First-principles data

WCl5 adsorbed on β-Si3N4(0001) with 6.0 NH2 and 6.0 NH per nm², coverage 0.67 per nm², intact; r²SCAN+rVV10; min. d(W–N), adsorbate W to surface N 2.28 Å; length of the shortest N-H···Cl H-bond, measured from the surface H atom to the acceptor 2.39 Å; largest change in W-Cl bond length on adsorption 0.111 Å